First-principles data

In2Rh4SrGe4 (I-42m, no. 121)
functional: r2SCAN
⟨q_Bader⟩(Sr): 1.39 e
⟨q_Bader⟩(Rh): -0.74 e
⟨q_Bader⟩(In): 0.54 e
⟨q_Bader⟩(Ge): 0.13 e